- the gas-phase ion-pair formation e⁻ + V(NH2)2 → V(NH2)⁺ + NH2⁻ + e⁻: B2GP-PLYP-D3(BJ)//ωB97X-D3(BJ) (remark: not checked against measurements) Eth (thermochemical, 0 K) 9.59 eV